BiMgTaO₅ (Pbca) was studied in r²SCAN, where its main component V_zz of the EFG tensor at Bi equals -57.5 ×10²¹ V/m², its electric field gradient asymmetry η at the bismuth nucleus equals 0.34, its absolute value of the nuclear quadrupole coupling constant of bismuth equals 587 MHz, its highest Bi NQR frequency equals 96.8 MHz, its main component V_zz of the EFG tensor at Mg equals -1.44 ×10²¹ V/m² and its electric field gradient asymmetry η at the magnesium nucleus equals 0.40. Within r2SCAN+U, CaVSb₂O₈ (Cmmm) is found to have an average Bader volume per Ca atom of 10.7 Å³, an average Bader volume per V atom of 7.1 Å³, an average Bader volume per Sb atom of 9.3 Å³ and an average Bader volume per O atom of 13.2 Å³. Within r²SCAN, MgV₂Rh₃Sb₃ (Cc) is found to have a Sb 5p PDOS per atom integrated over occupied states of 3.7 and a mean energy of the filled antimony 5p states measured from the valence band edge of -3.49 eV. 121Sb Mössbauer spectroscopy of Nb₆InSb (Pm3̄) was studied in r²SCAN, where its isomer shift (IS) at the Sb site relative to InSb equals 3.18 mm/s and its Sb quadrupole coupling constant equals 0.00 mm/s. Within r2SCAN+rVV10, KGaZrBr₆ (P3̄1c) is found to have an ab-plane effective electron mass of 9.6 m₀ and an effective electron mass in the c direction of 18 m₀. Within r2SCAN+rVV10, KTlCaCl₄ (I4mm) is found to have a CBM effective mass of 1.00 m₀. CaMn2O4 (Pbcm) was studied in r2SCAN+U, where its Pugh's ductility index (B/G) equals 1.61, its speed of sound (longitudinal) equals 7.08 km s⁻¹, its transverse elastic wave velocity v_t equals 4.13 km s⁻¹, its average sound velocity equals 4.58 km s⁻¹, its Debye temperature equals 614 K and its κ_L,min equals 1.7 W/mK. BaPdZrS₃ (P2₁/m) was studied in r²SCAN, where its incompressibility equals 63 GPa. Zr₆RuAs₂ (P6̄2m) was studied in r²SCAN, where its free-carrier plasma frequency equals 3.32 eV, its square root of the mean-square Fermi velocity equals 2.77 ×10⁵ m/s, its electrical resistivity times electron MFP equals 13.5 ×10⁻¹⁶ Ω m², its min. plasma freq. equals 2.42 eV, its largest principal plasma frequency equals 4.62 eV and its resistivity × MFP along the best axis equals 7.70 ×10⁻¹⁶ Ω m². V5O12 (C2) was studied in r2SCAN+U, where its CBM effective mass equals 15.00 m₀. YPd₂F₁₁ (I4/mcm) was studied in r²SCAN, where its Y 4d PDOS per atom integrated over occupied states equals 0.9, its mean energy of the filled yttrium 4d states measured from the valence band edge equals -3.90 eV, its Pd 4d PDOS per atom integrated over occupied states equals 7.5, its mean energy of the filled palladium 4d states measured from the valence band edge equals -3.60 eV, its F 2p PDOS per atom integrated over occupied states equals 5.5 and its mean energy of the filled fluorine 2p states measured from the valence band edge equals -2.93 eV. TlGeIO6 (P312) was studied in r²SCAN, where its formation energy per atom equals -0.89 eV per atom. Sr₂PtO₃ (Immm) was studied in r²SCAN, where its average Sr Bader charge equals 1.57 e, its average Pt Bader charge equals 0.71 e and its average O Bader charge equals -1.28 e. MgB₄O₅(OH)₄·7H₂O (P1̄) was studied in r2SCAN+rVV10, where its CBM effective mass equals 0.58 m₀. Within r²SCAN, SrYGa3 (Cmcm) is found to have a DOS at the Fermi level of 0.41 per eV per atom. Sr₃Cu₄Al₄ (I4̄3m) was studied in r²SCAN, where its DOS at the Fermi level equals 0.97 per eV per atom.